Calculated properties

Formula & Symmetry & Functional & Surface energy [J m-2] \\
\hline
Si2BAs(001) slab & I-42d & r2SCAN meta-GGA & 1.56 \\
LaHf3N5(130) slab & Cmcm & r2SCAN meta-GGA & 1.34 \\
LiPr2(CN2)2F3(11-2) slab & C2/c & r2SCAN meta-GGA & 0.55 \\
Zr3Nb2Ge3(0001) slab & P63/mcm & r2SCAN meta-GGA & 1.98 \\